| formula | case | method | remark | initial-state ΔBE(Ga 1s) vs. the Ga mean in the defect-free film [eV] | initial-state ΔBE(Ga 1s) vs. the same atom without the defect [eV] |
|---|---|---|---|---|---|
| amorphous GaZnO_x (Ga/Zn = 2/1) | Ga atom (bonded to 4 O; 3.72 Å from the defect) at an O vacancy holding one H (charge +1; as H on metal; the missing O was bonded to 2 Ga and 1 Zn; nearest metals Ga at 1.8 Å, Zn at 2.1 Å, Ga at 2.7 Å, Ga at 3.6 Å and Ga at 3.6 Å) | DFT (r2SCAN) | not checked against measurements; a learned potential made the glass; without the cell's charged background, about 0.2 eV higher per unit of positive charge; with the core hole its sign may differ | 0.17 | 0.54 |
| non-crystalline In–Ga–Zn oxide with [In]:[Ga]:[Zn] = 1:4:1 | Ga atom (bonded to 5 O and 1 H; to 5 O without the defect; 1.92 Å from the defect) at an O vacancy holding one H (charge -1; as H on metal; the missing O was bonded to 2 Ga; nearest metals Ga at 1.9 Å, Ga at 2.3 Å, Zn at 2.6 Å, Ga at 2.9 Å and Zn at 3.0 Å) | DFT (r2SCAN) | not checked against measurements; a learned potential made the glass; metals trap two of the electrons, and in HSE06 such forms are almost never as stable as charge +1; without the cell's charged background, about 0.2 eV higher per unit of positive charge; with the core hole its sign may differ | -0.02 | 0.01 |
| amorphous Ga-Zn oxide (Ga:Zn = 5:1) | Ga atom (bonded to 4 O; to 5 O without the defect; 2.21 Å from the defect) at an O vacancy (charge 0; the missing O was bonded to 3 Ga; nearest metals Ga at 1.5 Å, Ga at 1.6 Å, Ga at 2.2 Å, Ga at 3.1 Å and Zn at 3.5 Å) | DFT (r2SCAN) | not checked against measurements; a learned potential made the glass; with the core hole its sign may differ | 0.27 | 0.22 |
| amorphous InGaO_x (In/Ga = 1/5) | Ga atom (bonded to 5 O; 3.76 Å from the defect) at interstitial H (charge +1; as a hydroxyl; nearest metals Ga at 2.3 Å, In at 2.6 Å, Ga at 2.7 Å, In at 2.9 Å and In at 2.9 Å) | DFT (r2SCAN) | not checked against measurements; a learned potential made the glass; without the cell's charged background, about 0.2 eV higher per unit of positive charge; with the core hole its sign may differ | 0.83 | 0.06 |